formula	case	functional	remark	solution energy (taking up monoclinic HfO2 and giving off rutile TiO2) [eV per Hf]	vacuum-level offset of the doped film minus that of the undoped film (dopant-side face relative to the opposite face) [eV]
a free-standing (110) film of 6 cation layers cut from rutile (P42/mnm) TiO2	2×1 cell, bare, doped with 1 Hf for Ti per 38 Å² cell, dopants in the second cation layer	r2SCAN on r2SCAN+rVV10 geometries	not checked against measurements	0.529	0.28